First-principles data

Crystal, Space group, Case, Functional, Substitution energy [eV]
Al5As4Sb, Cm, "silicon-for-arsenic substitution (site 2 of 4), 1 out of 20", PET-OMat-S (machine-learned potential), 1.53